Simulation summary

Q: What does r2SCAN give for an additional C atom in a-WN (in one cell, at the highest saddle of the easiest endless path, with nearby atoms N 1.81, W 2.02, W 2.06, W 2.08, W 2.14, W 2.28 Å away) (remark: a learned potential made the glass; no mode is imaginary here, as the unstable one also moves the host)?
A: The vibrational frequency of C in the fixed host (lowest of three modes) is 486 cm⁻¹, the vibrational frequency of C in the fixed host (middle of three modes) is 589 cm⁻¹ and the vibrational frequency of C in the fixed host (highest of three modes) is 600 cm⁻¹.